First-principles data

r²SCAN gives LuGaO₃(101̄0) (P6₃cm, hexagonal) a surface energy σ of 1.25 J/m^2.